Calculated properties

- bare Ir(111), surface Ir atom (bonded to 9 Ir, and to Ti of the adsorbate; 0.1 Å above the adsorbate-free surface's top heavy atom) beside the adsorbed product of the step TiCl4 → TiCl3* + Cl*, coverage 0.98 per nm²: r2SCAN ΔSCF on r2SCAN+rVV10 geometries (remark: its lab check passed, but had no case like this; the product may have lower forms) binding energy of the Ir 4f7/2 photoemission line (zero at the Fermi level, calibrated using one measured line) 60.56 eV, EB(Ir 4f7/2) − EB(substrate Ir 4f7/2) -0.25 eV, initial-state Ir 4f7/2 chemical shift referenced to the substrate signal -0.46 eV, Ir 4f7/2 XPS shift due to final-state effects, measured from the substrate's own peak 0.21 eV
- amorphous GaZnO_x (Ga/Zn = 1/1), Ga atom (bonded to 4 O; 3.53 Å from the defect) (the lower in coupling of 2 such) at an O vacancy with one H 2.4 Å away (charge -1; as H on metal; the missing O was bonded to 1 Ga and 2 Zn; the metals nearest to the vacant site are Ga at 1.4 Å, Zn at 1.6 Å, Zn at 1.7 Å, Ga at 3.3 Å and Ga at 3.4 Å): DFT-r2SCAN (remark: such values missed their lab check; a learned potential made the glass; metals trap two of the electrons) ⁷¹Ga QCC (C_Q) -13.4 MHz, quadrupolar asymmetry parameter ηQ 0.33